Calculations on *CH<sub>2</sub>CH → *CH<sub>2</sub>C + *H over Ru(10-15) with rev-vdW-DF2 yield a C-H bond length in the transition state (breaking bond) of 1.53 Å, an abs(ν<sub>imag</sub>) at the TS, rigid slab of 753 cm^-1, a net QTAIM charge on the adsorbate in the transition state of -0.55 e and a ΔZPE‡ (forward) of -0.02 eV.